CuSi [Immm, #71] / DFT-LDA / formation enthalpy: 0.05 eV atom⁻¹
sulvanite-type copper niobium sulfide / evGW@r2SCAN (remark: doubtful: the step to a band edge, which was taken from another method's bands, may not hold here) / computed electronic band gap: 2.89 eV